r²SCAN+rVV10 predicts that Ag2HgPbSTe3 (Cm) has a density of states within about 0.2 eV of the Fermi level of 0.227 states/eV per atom. GAM predicts that TlHBr (Immm) has a static dielectric constant of 12.0.